Computed values

crystal; symmetry; case; functional; remark; result
trigonal S8 Sn1 Ta1 W2; P3m1; -; r²SCAN+rVV10; -; "lattice constant a 3.307 Å; c lattice constant 24.69 Å"
tetragonal Au4 Ca5 Ge1; P4/mmm; (110)-oriented surface, 5.0 Å thick film; PBEsol; -; WF 2.63 eV
hexagonal lithium manganese borate; P-6; Pb_Li center, substituted fraction x = 1/6; r²SCAN+rVV10; not the ground state; "cell spin magnetic moment 29 μ_B; maximum local spin moment 4.290 μ_B"
CaCu2Si; R-3m; (10-10) surface, 4.7 Å film; LDA; -; WF 3.28 eV